compound  symmetry  functional  remark  energy of mixing from LaSn2Sb and LaSi2Sb in the P4/mmm structure [meV/atom]
orthorhombic La₂SnSi₃Sb₂  Fmmm, orthorhombic  PET-OMat-S (machine-learned potential)  doubtful: the cell and its end members may not have kept one structure  35.76
orthorhombic La₂Sn₃SiSb₂  Fmmm, orthorhombic  PET-OMat-S (machine-learned potential)  doubtful: the cell and its end members may not have kept one structure  29.84
orthorhombic LaSnSiSb  Pmmm, orthorhombic  BLYP  doubtful: it includes the strain energy of another functional's geometry  12.16